Computed values

* Li2NbBiO6 [R3], R3 order with 50% unlike pairs: PBEsol energy relative to the R3 order with 70% unlike pairs 88.42 meV/atom
* ordered LiTa$_{0.5}$Nb$_{0.5}$O$_3$ [R3], R3 order with 40% unlike pairs: MACE-MPA-0 (machine-learned potential) energy relative to the R3 order with 70% unlike pairs 108.8 meV/atom